Calculated properties

| Compound | Space group | Case | Method | Remark | Result |
|---|---|---|---|---|---|
| monolayer MoS₂ with one in 16 top-layer S atoms missing | - | etch step COF2(g) → COF (near the surface, with no covalent bond to it) + F (on 3 Mo) (COF2 breaking its C-F bond), periodic slab with a lateral area of 1.40 nm² | HSE06-D3(BJ)//r2SCAN+rVV10 | not checked against measurements | adsorption energy E_ads before reaction (negative = exothermic) -0.27 eV; reaction energy ΔE_r (product relative to isolated reactants) 1.30 eV |
| rhombohedral TiBaO₃ | - | manganese substitutional on titanium | r2SCAN with HSE06 band edges | a charge may not be stable; this method missed its lab check on levels | ZPL for capture of a valence-band hole (initial charge state -1) 2.28 eV; Franck–Condon shift for hole capture at charge -1 1.00 eV; avg. phonon energy (h⁺ capture at q = -1) 65 meV; lower limit of the Huang-Rhys parameter for hole capture at q = -1 15.3; classical activation barrier to radiationless hole capture at a centre of charge -1 0.41 eV; emission FWHM at room temperature for hole capture in charge state -1 0.65 eV |
| cluster of 5 Zn atoms on adsorbate-free Ge(100) in the p(2×2) buckled-dimer reconstruction | - | most stable configuration found, no reaction with the surface | r2SCAN+rVV10 | this method missed its lab check; may include a change of the surface itself | energy required to detach a single atom from the cluster onto the bare surface as an isolated adatom 0.64 eV |
| bare low-quartz SiO₂(0001) closed by Si-O-Si bridges | - | band of the antisymmetric deformation of CH3 bonded to Si (6 modes per cell) at the reacting site after the step SiMe3(NMe2) → SiMe3* + NMe2*, lateral cell size 1.4 nm² | PBEsol | such values missed their lab check in r2SCAN+rVV10; the product may have lower forms | ω_harm (intensity-weighted mean) 1383 cm⁻¹ |
| Ru(0001)-p(2×2)-O (θ = 1/4, hcp sites) | - | C atom (bonded to 3 H and C; C-C 1.52 Å) of intact adsorbed ZnEt2, θ = 0.57 nm⁻² | PBEsol ΔSCF on r2SCAN+rVV10 geometries | not checked against measurements; at best metastable, as a reacted form is lower | C 1s core-level shift vs. C bonded to 3 H and C in gaseous DEZ (adsorbate-free surface work function added) -1.25 eV |
| C | Fd-3m | S on C's site next to a vacancy of C, in its lowest form at each charge | DD-r2SCAN | - | lowest principal value of the defect elastic dipole, q = -1, Fermi energy at the valence-band maximum (expansion positive) -17.4 eV; elastic dipole P_mid (intermediate eigenvalue, positive for outward expansion of the crystal), charge -1, E_F = VBM 21.0 eV; largest principal value of the elastic dipole tensor in charge state -1 with the Fermi level at the VBM (positive for lattice expansion) 21.0 eV |
| bond scission of adsorbed MoO(CH₂CHCH₂) that gives Mo(CH₂CHCH₂)* and O* on molybdenum (111) | - | - | optB88-vdW//rev-vdW-DF2 | this method puts whole depositions too far uphill | reaction energy at infinite separation of the adsorbed species 0.08 eV |
| bare (110) surface of GaAs | - | band of the symmetric Mo-O stretch of O bonded to Ga and Mo (one mode per cell) at the reacting site after the step MoO2Cl2 → MoO2Cl* + Cl*, lateral cell size 1.4 nm² | PBEsol | not checked against measurements; the product may have lower forms; rough, from few k-points | IR intensity per cell summed over both in-plane directions 720 km/mol |
| gaseous YPhCl2 | - | name: dichloro(phenyl)yttrium | binary-encounter-Bethe (BEB) theory on Hartree-Fock orbitals with an ωB97M-V threshold | not checked against measurements | total electron ionization cross section at 10 eV 0.214 Å²; total electron ionization cross section at 12 eV 1.16 Å²; total electron ionization cross section at 15 eV 4.03 Å²; total electron ionization cross section at 20 eV 9.11 Å²; total electron ionization cross section at 30 eV 15.9 Å²; total electron ionization cross section at 50 eV 21.5 Å² |
| 4H-SiC | P6₃mc | beryllium substitutional on carbon, 4H polytype, charge -1, spin 1/2, on the quasi-cubic site of C, about Cs symmetry, nucleus: Si with 4 C at 1.89 to 1.91 Å, 3.15 Å from the atom with the most spin | PBEsol on HSE06 geometries | the isotropic part lacks core polarization | ²⁹Si isotropic hyperfine coupling constant 3.21 MHz; ²⁹Si anisotropic hyperfine parameter b (with A∥ = a + 2b) -1.77 MHz |
| wurtzite AlN | P6₃mc | complex of a hafnium substitutional on aluminum and a titanium substitutional on aluminum, charge -1, spin 3/2, about C1 symmetry, nucleus: Al with 4 N at 1.82 to 1.91 Å, 3.12 Å from the atom with the most spin | HSE06 | the ground state is unsure; the isotropic part lacks core polarization | smallest-magnitude principal component of A(²⁷Al) 11.1 MHz; intermediate-magnitude principal value of the ²⁷Al hyperfine tensor 11.6 MHz; aluminum-27 A-tensor principal value with the largest magnitude 13.5 MHz |
| H-containing amorphous SiOCN (11 at.% H, simulated as Si₄₀O₄₀N₁₈C₁₀H₁₄) | - | reaction Si-C + HCl → Si-Cl + H-C of one molecule with one Si-C bond, attack at the Si of one SiO2C2 unit, 1.88 Å bond taken as typical, leaving C attached to 2 H and 2 Si at 106°, 107° and 120° to this bond | transition-state theory on r2SCAN+rVV10 | not checked against measurements; the glass is a bond-switching model; no tunnelling or back reaction | base-10 logarithm of the ZPE-inclusive rate prefactor in s⁻¹ at 900 °C 12.8 |
| amorphous multicomponent oxide with In, Ga and Zn cations in a mole ratio of 3:2:1 | - | O atom (bonded to 2 In and 1 Ga; 2.63 Å from the defect) at an O vacancy (charge +2; the missing O was bonded to 4 In; nearest metals In at 2.3 Å, In at 2.4 Å, In at 2.6 Å, In at 2.7 Å and Ga at 3.3 Å) | HSE06 on r2SCAN geometries | such values missed their lab check; a learned potential made the glass; the structure isn't a minimum in HSE06 | ¹⁷O quadrupolar coupling constant C_Q 5.65 MHz |
| N on Si's site with added H near the interface of pseudomorphic Si0.75Ge0.25 on Si(001) | - | 0.3 Å from interface 1 on the Si₀.₇₅Ge₀.₂₅ side | HSE06 | one site in one model; this method missed its lab check | 29Si isotropic hyperfine interaction at the main spin-bearing atom, charge state -1 -376.3 MHz |
| HfO₂(1̄11) (monoclinic), bare slab with 3.1 HCl per nm² added | - | recoil ejection of HfCl from the surface, HfCl recoiling as a unit along the outward normal, bound to the surface by 5 Hf–O bonds, its Hf initially 2.47 Å below the uppermost atom, 1.31 nm² supercell at 0 K | r2SCAN molecular dynamics | not checked against measurements | estimated kinetic energy of outward center-of-mass motion of escaped HfClO₂ for a recoil of 25.35 eV 0.21 eV; estimated kinetic energy of outward center-of-mass motion of escaped HfClO₂ for a recoil of 26.74 eV 1.91 eV; estimated kinetic energy of outward center-of-mass motion of escaped HfClO₂ for a recoil of 28.49 eV 3.51 eV |
| protonolysis reaction Ta(CH₃)₂Cl₃(g) + HCl(g) → Ta(CH₃)Cl₄(g) + CH₄(g) | - | - | ωB97M-V//ωB97X-D3(BJ) | - | Eckart tunnelling correction κ for the highest-energy TS at 100 °C 1.1; Eckart tunnelling correction κ for the highest-energy TS at 200 °C 1.1; Eckart tunnelling correction κ for the highest-energy TS at 300 °C 1.1; Eckart tunnelling correction κ for the highest-energy TS at 400 °C 1 |
| polar o-phase (Pca21) ZrO₂ (100) film with 6 layers of metal ions and vacuum on both sides | - | polar axis along c, 1×2 supercell, clean surfaces, 1 Ca substituting for Zr in the outermost cation layer, 1 O vacancy, both per 51 Å² supercell | r2SCAN+rVV10 | this method missed its lab check; the doped film is only metastable; the doped film is only metastable with the dopants in the middle; includes a rearrangement of a face with the dopants in the middle | Ca segregation energy relative to the film center, negative when favorable -1.237 eV per Ca |
| monoclinic Ga₂O₃ | - | complex of a fluorine substitutional on oxygen and a lithium substitutional on gallium, charge +1, spin 1, on the Ga site with 4 O at a mean 1.84 Å and the O site with 3 Ga at a mean 1.91 Å, about Cs symmetry, nucleus: O with 3 Ga at 1.85 to 2.00 Å, 2.48 Å from the atom with the most spin, mean of 2 alike | r2SCAN on HSE06 geometries | in a test radical the isotropic part was over 25% off the all-electron value | ¹⁷O A_iso -21.4 MHz; A_dip(¹⁷O) (A∥ = A_iso + 2A_dip) -14.8 MHz |
| Si₂N₂O | Cmc2₁ | cobalt substitutional on silicon, charge -2, spin 3/2, about C1 symmetry, nucleus: N with 2 Si at 1.64 to 1.65 Å and 1 Co at 1.95 Å, 1.95 Å from the atom with the most spin | HSE06 | - | ¹⁴N Fermi contact hyperfine constant 3.68 MHz; axial part b of the ¹⁴N hyperfine interaction (A∥ = a_iso + 2b) 0.81 MHz; ¹⁴N nuclear quadrupole coupling constant 1.10 MHz; EFG asymmetry parameter η 0.86; atomic spin population (Voronoi partitioning) 0.053 electrons; s contribution to the site's PAW-sphere spin magnetisation 0.004 electrons |
| Si₂CN₄ | Aea2 | hydrogen substitutional on nitrogen, substitutional site 8b, coordination number 1 with C ligands, mean bond length at the site 1.21 Å | HSE06 | - | H–Si nearest-neighbour bond length for charge -3 1.48 angstrom; Δr(H) from the lattice site, q = -3 0.97 angstrom |
| Aurivillius-phase SrBi2Ta2O9 | Cmc21 | Au on Bi's site | HSE06 | - | most positive thermodynamically stable charge state 4 e; minimum stable charge state -2 e |
| a-GaZnO (Ga:Zn = 1:5) | - | O atom (neighbours Zn at 1.88 Å (which has 4 O), Zn at 1.90 Å (4 O), Ga at 1.98 Å (5 O)), undefected host, quenched structure no. 6, broadening width 1 eV, energies corrected to reproduce the experimental peak in ZnO | LAK with a full core hole on r2SCAN geometries | such values missed their lab check; a learned potential made the glass | O K-edge onset energy (σ = 0.25 Mb) 531.55 eV; centroid energy of the O K-edge absorption spectrum between 528 and 548 eV 538.57 eV; energy position of peak 1 of 3 in the O K-edge X-ray absorption near-edge structure 533.7 eV; O K-edge photoabsorption peak location (no. 2 of 3) 537.4 eV; oxygen K-edge NEXAFS peak position (3rd peak out of 3) 544.7 eV |
| Ti | P6₃/mmc | free-standing [101̄0] NW (diameter 0.78 nm), 14 atoms per unit cell | r2SCAN | not checked against measurements; partly reconstructed from the ideal cut; magnetic here, unlike the bulk, perhaps spuriously | energy per atom relative to the bulk crystal at 0 K 1.128 eV atom⁻¹; excess energy per unit nominal surface area at 0 K 2.03 J/m^2 |
| Al substituting for Si at the tetragonal WSi₂(110)/Ti-terminated TiN(111) coincidence interface | - | one solute per 0.71 nm² of interface, lattice-matched at 4:9 surface cells with a 0.2° twist, mismatch strain of 1.2% and 0.4% taken up by TiN | r2SCAN | not checked against measurements; an idealized interface, with no sites tried inside the TiN; the conductor would break within itself first | free-surface segregation energy from a substitutional site in bulk WSi₂ (negative if bound), solute on the WSi₂ fracture surface -0.10 eV |
| decomposition of adsorbed HI to H and I adatoms on Si-terminated tetragonal-phase WSi₂(112) already carrying 4.8 Cl adatoms per square nanometer | - | simulation cell of 1.24 nm² in the surface plane | harmonic transition-state theory on optB88-vdW//rev-vdW-DF2 | the same calculation in rev-vdW-DF2 missed its lab check on clean surfaces' barriers; the surface itself rearranges; the layer rearranges into a higher form than its reference, and a lower one may exist | log10 of the backward rate constant in site⁻¹ s⁻¹ at 300 °C and unit coverages 1.8 |
| heavily vanadium-doped β-Ga₂O₃ (C2/m) with dopants occupying 4.17% of the gallium sites (1.6×10²¹ atoms/cm³) | - | neutral dopants periodically arranged on C_s sites with 6-fold oxygen coordination, undoped lattice constants from r2SCAN, SOC omitted | TASK on r2SCAN geometries | not checked against measurements; other states lie between the host-like edges | calculated dopant-induced band-gap change ΔE_g between host-derived band edges 0.131 eV |
| Si0.5Ge0.5(100), with OH on each dimer's Si and H on its Ge, on alternate sides of the row | - | N atom (bonded to 2 C and Hf, and to Si of the surface) of intact adsorbed Hf(NMe2)4, coverage 0.82 per nm² | PBEsol ΔSCF on r2SCAN+rVV10 geometries | its lab check passed, but had no case like this; one random arrangement of the alloy; at best metastable, as a reacted form is lower | N 1s core ionization energy (relative to the vacuum level of the surface with no adsorbate, calibrated using one experimental peak) 403.58 eV |
| scandium and tungsten co-doped Hf₀.₅Zr₀.₅O₂, antipolar orthorhombic phase (Pbca), at 12.5% and 6.25% of cation sites, respectively | - | fully relaxed Hf₁₃Zr₁₃Sc₄W₂O₆₄ supercell, one special quasi-random structure | PBEsol | not checked against measurements | ΔE relative to the polar Pca2_1 phase -7.0 meV per formula unit |
| bare Cu(111) | - | Si atom (in C3H9Si; bonded to 3 C, and to 3 Cu of the surface) of the adsorbed product of the step SiHMe3 → SiMe3* + H*, coverage 1.14 per nm² | r2SCAN ΔSCF on r2SCAN+rVV10 geometries | not checked against measurements; the product may have lower forms | core-level Si 2p3/2 binding-energy shift (relative to Si bonded to H and 3 C in gaseous SiHMe3, after adding the adsorbate-free surface's work function) -1.61 eV; initial-state part of the Si 2p3/2 shift (relative to Si bonded to H and 3 C in gaseous SiHMe3, after adding the adsorbate-free surface's work function) 1.28 eV; final-state (screening) part of the Si 2p3/2 shift (relative to Si bonded to H and 3 C in gaseous SiHMe3, after adding the adsorbate-free surface's work function) -2.89 eV |
| Mo_Ge-doped rutile-type GeO₂ (P42/mnm) at 6.25% Ge-site occupancy (2.2×10^21 cm^-3) | - | regularly spaced neutral dopants, constrained to the pristine r2SCAN cell, no SO coupling | HSE06 on r2SCAN geometries | not checked against measurements | net magnetic moment per dopant 2 μB; Mo local moment 1.68 μB; local magnetic moment on the neighbors of Mo 0.04 μB |
| Al₃O₃N in the amorphous state | - | one N2 molecule | rev-vdW-DF2 on r2SCAN+rVV10 geometries | not checked against measurements; a learned potential made the glass; for the intact gas, which may also react with the glass; in some cells the gas is partly an ion, which semilocal DFT favours, or one of the path's saddles is unconfirmed, so the barrier may be too low, or a lower path may be missing | median permeation activation energy E_P (5 cells, maximum along the most favorable pathway through the glass, measured from the free gas) 4.94 eV; 5-cell median of the bottleneck energy on the easiest diffusion path through the glass, relative to the most stable site 3.09 eV |
| a-Ta₂O₅ (4.7 OH/nm²) | - | surface O atom (bonded to Ta, and to Al of the adsorbate; 1.2 Å below the adsorbate-free surface's top heavy atom) beside the adsorbed product of the step O-AlEt2* + H2O → O-AlEt(OH)* + C2H6 (earlier: AlEt3 monomer binds at O-H and loses Et as C2H6), θ = 0.79 nm⁻² | r2SCAN ΔSCF on r2SCAN+rVV10 geometries | its lab check passed, but had no case like this; one small patch, and a learned potential made the glass; the surface is metastable, as it has a lower form; the product may have lower forms | O 1s core ionization energy (relative to the vacuum level of the surface with no adsorbate, calibrated using one experimental peak) 534.66 eV; XPS chemical shift of O 1s from the substrate component -0.57 eV; initial-state contribution to the substrate-referenced oxygen 1s binding-energy shift -0.87 eV; ΔBE_final(O 1s) vs. substrate peak 0.30 eV |